First-principles data

PET-MAD-S 1.6 (machine-learned potential) predicts that a neutral Li interstitial in RbLiHgF6 (space group P312) (27-atom cell, from the pure elements) has an E_form of -6.1 eV. PET-OMat-S (machine-learned potential) predicts that the neutral V_Ta defect (site 1 of 3) in AlCrTa6C4 (space group P-6m2, no. 187) (48-atom supercell, elemental reference states) has an E_form of 3.1 eV. r²SCAN+D3(BJ)-ATM gives the neutral Sn_Ti defect in SnTiHfS6 (space group P3m1, no. 156) (36-atom supercell, elemental reference states) an E_form of 3.3 eV. SevenNet-l3i5 (machine-learned potential) predicts that the neutral Au_K defect in Au2KCs3P2 (space group Pm, no. 6) (32-atom supercell, elemental reference states) has an E_form of 0.4 eV. r²SCAN+D3(BJ)-ATM predicts that a neutral C vacancy (next to 2 Hf, 1 Nb and 3 Ta) in HfTa4Nb2C7 (space group C2/m) (28-atom cell, from the pure elements) has an E_form of 1.1 eV. SevenNet-0 (machine-learned potential) predicts that the neutral V_Ga defect (7-fold site) in Ga4CoBa (space group Pmma, no. 51) (24-atom supercell, elemental reference states) has an E_form of 1.0 eV. r²SCAN+rVV10 predicts that the neutral V_Ga defect (site 3 of 4) in Ga3AsSb2 (space group Pmm2, no. 25) (24-atom supercell, elemental reference states) (remark: doubtful) has an E_form of 2.7 eV. HSE06 gives the neutral V_Se defect (next to 1 Hg and 3 Zn) in Zn2HgCdSe4 (space group P1, no. 1) (32-atom supercell, elemental reference states) (remark: doubtful: it includes the strain energy of another functional's geometry) an E_form of 2.2 eV. PBEsol+D3(BJ) predicts that the neutral Se_S defect (next to 3 Ge) in SnGeS2Se2 (space group P3m1, no. 156) (24-atom supercell, elemental reference states) (remark: doubtful: it includes the strain energy of another functional's geometry) has an E_form of 0.2 eV. r²SCAN gives the neutral C_i defect in BiSn2Pt9 (space group P4/mmm, no. 123) (24-atom supercell, elemental reference states) an E_form of 2.8 eV. r²SCAN+D3(BJ)-ATM gives the neutral V_La defect (site 2 of 2) in Rh9La3B2Ge (space group P-3m1, no. 164) (30-atom supercell, elemental reference states) an E_form of 7.0 eV. PBEsol gives a neutral Ru-on-Mg antisite in MgZrRuRh (space group P4mm) (32-atom cell, from the pure elements) an E_form of 1.6 eV. HSE06+D3(BJ) predicts that the neutral V_O defect in CaH2O2 (space group P-3m1, no. 164) (45-atom supercell, elemental reference states) (remark: doubtful: it includes the strain energy of another functional's geometry) has an E_form of 4.3 eV. PBEsol gives a neutral H interstitial in Mg3HfNi4 (space group P4/mmm) (32-atom cell, from the pure elements) (remark: doubtful) an E_form of -0.4 eV. rVV10 gives the neutral V_In defect (site 5 of 7) in GaIn7Se7S (space group Pm, no. 6) (32-atom supercell, elemental reference states) an E_form of 2.5 eV. LDA predicts that a neutral Se vacancy (site 5 of 5) in NbMo3S3Se5 (space group Cm) (24-atom cell, from the pure elements) (remark: doubtful: it includes the strain energy of another functional's geometry) has an E_form of 3.2 eV.